Computed values

LDA on r2SCAN+rVV10 geometries predicts that a free-standing (101) film of 4 cation layers cut from polar orthorhombic (Pca21) Hf0.5Zr0.5O2 (polar axis c, Hf and Zr in alternate planes, bare) (remark: not checked against measurements; includes the effect of the field from its faces' net charge) has a slab energy in excess of the bulk crystal divided by the total area of both surfaces of 1.916 J m-2 and an energy with respect to the bulk monoclinic (P21/c) phase of 1143.9 meV per cation.
PBEsol on r2SCAN+rVV10 geometries predicts that a freestanding HfO2 membrane with (001) faces and 8 cation layers, derived from the polar oIII polymorph (Pca2_1) (bulk P ∥ c, 2 H2O/face taken up in a 26 Å² cell, P+ and P− faces as cut) (remark: not checked against measurements; the film left that phase as it relaxed, and what it became depends on the search) has a surface excess energy per unit area relative to the parent crystal and gaseous H2O at 0 K, averaged over both sides of -0.252 J m-2 and an E_form from bulk monoclinic P21/c and free molecular H2O at 0 K of 8.4 meV per cation.
r2SCAN on r2SCAN+rVV10 geometries gives a free-standing ZrO2 slab (parent phase: antipolar orthorhombic Pbca, orientation: (201), cation layers: 3) (hkl relative to a 10.1 Å × 5.3 Å × 5.1 Å cell, unpassivated) (remark: not checked against measurements; the film left that phase as it relaxed, and what it became depends on the search) a slab energy in excess of the bulk crystal divided by the total area of both surfaces of 1.383 J m-2, an energy with respect to the bulk monoclinic (P21/c) phase of 1123.6 meV per cation and a magnitude of the vacuum-level offset between the two faces of 0.00 eV.